Calculations on Mo8O21 (space group C2, monoclinic) with DFT-HSE06 yield a calculated band gap Eg of 0.95 eV. With DFT-r2SCAN, we obtain for Y2Sr3Si3 (space group P2_1/c, monoclinic) a calculated band gap Eg of 0.00 eV. With r2SCAN+U, we obtain for CrCu2O5 (space group C2/m, monoclinic) a calculated band gap Eg of 0.72 eV. With DFT-HSE06, we obtain for InWN3 (space group P21) a calculated band gap Eg of 3.36 eV. Calculations on Bi2BaO6 (space group Pmma, orthorhombic) with r2SCANh yield a calculated band gap Eg of 0.19 eV. Measurements on Bi2BaO6 (P-31m) find an optical gap of 1.93 eV (diffuse reflectance). With DFT-HSE06, we obtain for CoMg2O4 (space group P4_122, tetragonal) a calculated band gap Eg of 3.19 eV. Calculations on Sn3Mn8Nb4Ge (space group Pm-3m, cubic) with DFT-r2SCAN yield a calculated band gap Eg of 0.00 eV. Calculations on SrC2 (strontium dicarbide) (space group R-3m, rhombohedral) with DFT-HSE06 yield a calculated band gap Eg of 0.19 eV. With DFT-PBEsol, we obtain for In5Ge3 (space group P-4m2, tetragonal) a calculated band gap Eg of 0.00 eV. With DFT-HSE06, we obtain for Cs12TiPb5Sn3S4 (space group P1) a calculated band gap Eg of 1.24 eV. Calculations on Cu12VAs3S16 (space group R3c) with DFT-HSE06 yield a calculated band gap Eg of 1.60 eV. With r2SCANh, we obtain for Nb2FeMnLaCa2SrO12 (space group Cc, monoclinic) a calculated band gap Eg of 1.55 eV.